Simulation summary

an O vacancy with added N near the interface of orthorhombic HfO2(100) on amorphous SiO2, 0.7 Å into the orthorhombic HfO2 from interface 1 | HISS (remark: one site in one model; the same calculation in HSE06 missed its lab check) | position of the +2/+1 level above the valence-band top of orthorhombic HfO₂ 3.03 eV | position of the +1/0 level above the valence-band top of orthorhombic HfO₂ 3.39 eV | position of the 0/-1 level above the valence-band top of orthorhombic HfO₂ 3.73 eV